Formula  Case  Method  Remark  Result
amorphous InGaZnO4 of low density (5.53 g/cm³)  O atom (bonded to 2 In and 1 Ga; 3.79 Å from the defect) at an O vacancy holding one H (charge -1; as H on metal; the missing O was bonded to 4 In; nearest metals In at 1.9 Å, In at 2.0 Å, In at 2.5 Å, In at 2.7 Å and Ga at 3.6 Å)  HSE06 on r2SCAN geometries  such values missed their lab check; a learned potential made the glass; metals trap two of the electrons, and in HSE06 such forms are almost never as stable as charge +1; includes a lasting rearrangement of the glass  quadrupole coupling C_Q of ¹⁷O 6.94 MHz
a-InGaZnO (In:Ga:Zn = 2:1:3)  O atom (bonded to 2 In and 2 Zn at 1.98 to 2.21 Å) (the higher in coupling of 2 such), non-defective cell, melt-quench realization 2  r2SCAN with semicore states  such values missed their lab check; a learned potential made the glass  quadrupole coupling C_Q of ¹⁷O -1.47 MHz
a-InGaZnO (In:Ga:Zn = 1:1:2)  O atom (neighbours Zn at 1.88 Å (which has 3 O), In at 2.12 Å (5 O), In at 2.19 Å (5 O); 2.44 Å from the defect) at an O vacancy (charge +2; the missing O was bonded to 1 In and 3 Zn; nearest metals In at 2.1 Å, Zn at 2.3 Å, Zn at 2.5 Å, Zn at 2.8 Å and Ga at 3.4 Å)  r2SCAN meta-GGA  such values missed their lab check; a learned potential made the glass  quadrupole coupling C_Q of ¹⁷O 6.44 MHz; field-gradient asymmetry η 0.39
amorphous In-Zn oxide (In:Zn = 1:1)  O atom (bonded to 1 In and 2 Zn; to 3 In and 1 Zn without the defect; 1.49 Å from the defect) at interstitial H (charge -1; as a hydroxyl; nearest metals Zn at 2.5 Å, Zn at 2.6 Å, Zn at 2.7 Å, In at 2.8 Å and Zn at 3.0 Å)  HSE06 on r2SCAN geometries  such values missed their lab check; a learned potential made the glass; it may ionize in a larger cell; metals trap two of the electrons, and in HSE06 such forms are almost never as stable as charge +1; includes a lasting rearrangement of the glass  quadrupole coupling C_Q of ¹⁷O -2.48 MHz